According to r2SCAN, a Si dangling bond (backed by two Si and one O) with added H near the interface of HfO2/nitrided SiO2 on Si(001) (interface 4 (lower Si(001) face in contact with SiO₂), 0.4 Å into the Si) (remark: one site in one model; a lower structure may be missing; the same calculation in HSE06 missed its lab check) has an Eb (positive if bound) vs. H_i at a depth of 6.5 Å in Si, at EF = Ev(Si) of 2.34 eV, a BE vs. interstitial H at depth 6.5 Å in Si (EF at Si midgap, positive = bound) of 2.72 eV and an Eb (relative to H_i at 6.5 Å depth in Si, EF = EC of Si, positive if bound) of 2.67 eV.